Compound	Symmetry	Functional	Average volume per atom [Å³ per atom]
Sr3PbF8	I4/mmm	r²SCAN+rVV10	16.2